Simulation summary

Crystal	Symmetry	Functional	Result
ScZr2N3	Immm	r2SCAN meta-GGA	second-order elastic constant C44 157 GPa; second-order elastic constant C55 197 GPa; second-order elastic constant C66 157 GPa
C16H6N4O4	P21	r2SCAN+rVV10	electron effective mass 3.40 mₑ
Pd2Pt3B2	C2/m	r2SCAN meta-GGA	bare conduction-electron plasma energy E_p 5.12 eV; minimum unscreened ħω_p over polarizations 4.70 eV; lowest plasmon energy ħω_pl 21.68 eV; LSPR quality factor −ε′/ε″ (λ = 633 nm) 0.27; solar-weighted absorptance of an optically thick sample 39 %; visible light transmittance of a 10 nm film 29 %
ZrTiCS	P63mc	r2SCAN meta-GGA	interband contribution to ε_2 at 0.5 eV 52; interband contribution to ε_2 at 0.75 eV 47; interband contribution to ε_2 at 1 eV 35; interband contribution to ε_2 at 1.25 eV 28; interband contribution to ε_2 at 1.5 eV 17; interband contribution to ε_2 at 2 eV 11